Computed values

## Rh6HfAs4 in #187
DFT (r2SCAN) results
elastic constant (C11): 274 GPa
elastic constant (C12): 144 GPa
elastic constant (C13): 168 GPa
elastic constant (C33): 272 GPa
elastic constant (C44): 42.2 GPa

## Ti3TeO8 in #1
DFT (r2SCAN) results
elastic constant (C45): 5.7 GPa
elastic constant (C46): 2.5 GPa
elastic constant (C56): 6.0 GPa